crystal & space group & experiment & functional & result \\
\hline
Ti2CN & R-3m & - & GGA-PBEsol & resistivity ρ at 300 K 12 micro-ohm cm \\
NaAlTe2 & I4/mcm & - & r2SCAN meta-GGA & r2SCAN electron-phonon coupling constant λ at a doping of 0.05 holes per atom 0.326; logarithmic average phonon frequency ω_log at 0.05 holes per atom in r2SCAN 9.4 meV; r2SCAN superconducting transition temperature from anisotropic theory with 0.05 holes per atom 0.1 K; r2SCAN Tc for p-type doping of 0.05 holes per atom 0.0 K \\
(210) Cu2B2Se3S surface & C2 & - & r2SCAN meta-GGA & specific surface energy 0.4 J m-2 \\
Ba2RhAu & P6_3/mmc & - & r2SCAN+rVV10 & mass per unit volume 6.31 g/cc; energy relative to competing phases 89 meV atom⁻¹; E_coh per atom 3.89 eV/atom; total density of states (TDOS) at EF 0.46 per eV per atom \\
ScRh2Sn2 & P4/nmm & - & r2SCAN meta-GGA & spin polarization P of the electric current (P < 0 for minority spin) 0.00 %; lowest plasma frequency ωp along any direction 3.41 eV; ωp (maximum over directions) 4.09 eV; electron mean free path–resistivity product λρ_0 15.3 10⁻¹⁶ Ω m²; best-axis ρλ product 13.7 10⁻¹⁶ Ω m²; worst-axis ρλ product 19.9 10⁻¹⁶ Ω m² \\
monoclinic potassium gadolinium double tungstate & - & density = 7.27 g/cm³ (single crystal) & r2SCAN+U & mass per unit volume 7.14 g/cc; energy relative to competing phases -42 meV atom⁻¹ \\
stannite CuZn2GaSe4 & I-42m & - & Boltzmann equation in r2SCAN & isotropic average of the lattice thermal conductivity tensor at room temperature (Boltzmann transport, r2SCAN meta-GGA) 9.42 W/mK; lattice thermal conductivity along the least conductive direction at room temperature (BTE, r2SCAN) 9.17 W/mK; anisotropy factor κ_lat(max)/κ_lat(min) at room temperature from the BTE with the r2SCAN meta-GGA 1.08; mean fractional phonon linewidth at room temperature from r²SCAN Boltzmann transport calculations 1.38 %; proportion of κL due to wave-like phonon tunnelling at room temperature (Boltzmann equation, r2SCAN) 1.86 % \\
(321) Nb2Si surface & I4/mcm & - & r2SCAN meta-GGA & specific surface energy 2.7 J m-2 \\
monazite-type strontium selenate & - & - & an optimally tuned hybrid (PBE-based) & tuned percentage of short-range HF exchange 31.3 %; quadratic spread of the Wannier function used to tune the functional 1.71 Å² \\
Hf2C & P-3m1 & - & r2SCAN meta-GGA & net magnetization 0.0 μB per atom \\
BaCdGeSe4 & Ama2 & - & r2SCAN+rVV10 & G-modulus 16 GPa; modulus of elasticity 40 GPa \\
trirutile cobalt tantalate & - & - & r2SCAN+U & maximum local magnetic moment 2.63 μ_B; saturation magnetisation μ_0M_s 0.00 T; energy of the lowest non-ferromagnetic order relative to the ferromagnetic state -3 meV per magnetic atom \\